Simulation summary

Calculations on TiRh5Zn2 (space group I4/mmm) with r2SCAN meta-GGA yield an E_form of -0.53 eV per atom.
With r2SCAN meta-GGA, we obtain for orthorhombic Ir2Co4Pt (space group Imm2, No. 44) (remark: doubtful: it includes the strain energy of another functional's geometry) an E_form of 0.04 eV per atom.
Calculations on tetragonal MnCoNi2 (space group I4/mmm, No. 139) with HSE06 hybrid DFT (remark: doubtful: it includes the strain energy of another functional's geometry) yield an E_form of -0.07 eV per atom.
With AM05, we obtain for orthorhombic RbLiH2Br4 (space group I222, No. 23) an E_form of -1.00 eV per atom.
Calculations on monoclinic In2Ga3P4As (space group Cm, No. 8) with MS-PBEl (remark: doubtful: it includes the strain energy of another functional's geometry) yield an E_form of -0.30 eV per atom.
Calculations on monoclinic Mg3La2Co2 (space group C2/m, No. 12) with r2SCAN meta-GGA yield an E_form of -0.01 eV per atom.
Calculations on CaRuGa2 (space group R-3m) with r2SCAN meta-GGA yield an E_form of -0.40 eV per atom.
Calculations on CdSiP2 chalcopyrite with PET-OMAD-S (machine-learned potential) yield an E_form of -0.21 eV per atom. Experimentally, it has a formation enthalpy of -108.8 kJ/mol.
With r2SCAN meta-GGA, we obtain for HfNiSi3 (space group Cmmm) an E_form of -0.54 eV per atom.
With optB88-vdW, we obtain for monoclinic PdAu2Cu2Zn2 (space group C2/m, No. 12) (remark: doubtful: it includes the strain energy of another functional's geometry) an E_form of -0.17 eV per atom.
With r2SCAN+SOC, we obtain for CaYPt4Sn2 (space group P-6m2) (remark: doubtful: it includes the strain energy of another functional's geometry) an E_form of -0.92 eV per atom.
With r2SCAN meta-GGA, we obtain for Ba2Ca2P2O (space group I4/mmm) an E_form of -1.91 eV per atom.